Formula; Space group; Functional; Remark; Highest zone-center phonon frequency [cm-1]
YSi2; P6/mmm; HSE; without LO-TO splitting; 419